Task: estimate the LDA result for GaIn2P3 in Imm2, #44 (remark: doubtful: it includes the strain energy of another functional's geometry).
Answer: formation energy -0.25 eV per atom

Q: What does rev-vdW-DF2 give for TaSeS in P-6m2, #187?
A: The formation energy is -1.04 eV per atom.

Q: What does GGA-PBE give for layered hexagonal scandium mononitride (from an initial WZ structure)?
A: The formation energy is -1.82 eV per atom.
When ScN (Fm-3m) is measured, the formation enthalpy is -75 kcal/mol (298 K).

Q: What does LDA give for Hg3Mg2O5 in Imm2, #44?
A: The formation energy is -1.30 eV per atom.

Task: estimate the GGA-PBE result for TaNi2Si in P4mm, #99.
Answer: formation energy -0.31 eV per atom

Task: estimate the GGA-PBEsol result for PdZrSi2 in Pmn21, #31.
Answer: formation energy -0.74 eV per atom

Q: What does GGA-PBEsol give for Bi3Pt2P in P21, #4?
A: The formation energy is -0.25 eV per atom.

Q: What does PET-OMAD-S (machine-learned potential) give for TaHfSi2 in Cmmm, #65?
A: The formation energy is -0.40 eV per atom.

Q: What does PET-OMAD-S+D3(BJ) (machine-learned potential) give for ScB4Al3N8 in Pm, #6?
A: The formation energy is -1.15 eV per atom.

Task: estimate the LAK result for VMoP2 in P3m1 (remark: doubtful: it includes the strain energy of another functional's geometry).
Answer: formation energy -0.69 eV per atom

Task: estimate the GGA-PBEsol result for Sn2CoNi in P6/mmm, #191.
Answer: formation energy -0.23 eV per atom

Task: estimate the WC result for Ba2TiPbO6 in Fm-3m.
Answer: formation energy -2.67 eV per atom

Task: estimate the SevenNet-0+D3(BJ) (machine-learned potential) result for LuYO3 in R-3c, #167.
Answer: formation energy -3.58 eV per atom

Q: What does PBE+D3(BJ) give for SnZnO2 in P4mm, #99?
A: The formation energy is -1.15 eV per atom.

Q: What does MACE-MPA-0 (machine-learned potential) give for palladium(II) sulfide in Fm-3m, #225?
A: The formation energy is -0.15 eV per atom.
In experiments on PdS (P42/m), the formation enthalpy is -75 kJ/mol.

Task: estimate the GGA-PBE result for MnCdS2 in P-3m1, #164 (remark: not the ground state).
Answer: formation energy -0.47 eV per atom

Q: What does MACE-MPA-0 (machine-learned potential) give for Ga5CoSc in P4/mmm, #123?
A: The formation energy is -0.46 eV per atom.

Q: What does PW91 give for TaSi2C3 in P3m1, #156 (remark: doubtful: it includes the strain energy of another functional's geometry)?
A: The formation energy is -0.10 eV per atom.

Q: What does r²SCAN give for TaS4 in P4/mcc, #124?
A: The formation energy is -0.63 eV per atom.

Task: estimate the PBE+D3 result for Na2H2PCl in Amm2 (remark: doubtful: it includes the strain energy of another functional's geometry).
Answer: formation energy -0.65 eV per atom

Q: What does LDA give for ZnCr4GeC2 in P-6m2, #187 (remark: doubtful: it includes the strain energy of another functional's geometry)?
A: The formation energy is -0.11 eV per atom.

Q: What does GGA-PBE give for Ga2PSb in R-3m, #166?
A: The formation energy is -0.01 eV per atom.

Task: estimate the rev-vdW-DF2 result for MoReS3Se in Pmm2.
Answer: formation energy -0.64 eV per atom

Q: What does vdW-DF-cx give for spinel zinc aluminum sulfide?
A: The formation energy is -1.31 eV per atom.

Task: estimate the r²SCAN result for Al2GaAuSb4 in Cm, #8.
Answer: formation energy -0.10 eV per atom

Task: estimate the GGA-PBEsol result for Li2H2OS in Pm, #6 (remark: doubtful: it includes the strain energy of another functional's geometry).
Answer: formation energy -1.11 eV per atom

Q: What does MACE-MPA-0 (machine-learned potential) give for Ni2PAs in Amm2, #38 (Amm2 ordered phase, 61% dissimilar pairs)?
A: The formation energy is -0.32 eV per atom.

Q: What does GGA-PBEsol give for AgNiV in Imm2, #44?
A: The formation energy is 0.14 eV per atom.

Q: What does r²SCAN give for Nb2CN in Cmmm, #65 (Cmmm-type ordering) (remark: doubtful: it includes the strain energy of another functional's geometry)?
A: The formation energy is -0.95 eV per atom.

Task: estimate the MS2 result for WTiC in P3m1, #156 (remark: doubtful: it includes the strain energy of another functional's geometry).
Answer: formation energy -0.44 eV per atom

Q: What does r²SCAN give for Co7Ge2Si2 in P3m1, #156 (remark: doubtful: it includes the strain energy of another functional's geometry)?
A: The formation energy is -0.07 eV per atom.

Q: What does GGA-PBEsol give for BiIn2GaO6 in R3?
A: The formation energy is -1.60 eV per atom.